First-principles data

With r2SCAN meta-GGA, we obtain for a substitutional yttrium impurity at the aluminum site (Y$_{Al}$) in alpha-Al$_2$O$_3$ a number of unpaired spins in charge state +1 of 1 and a number of unpaired spins in charge state 0 of 0.0.

Calculations on In$_4$PdSr in Cmcm (relaxed using the r2SCAN functional, a the shortest axis and b the longest) with r2SCAN + spin-orbit coupling + Boltzmann transport with a constant mean free path (remark: the same calculation in r2SCAN missed its lab check) yield an apparent carrier concentration from the magnitude of the mean Hall coefficient at 295 K of 5.81 ×10²² cm⁻³ and a Hall mobility per nm of mean free path at 295 K of 0.619 cm²/(V s).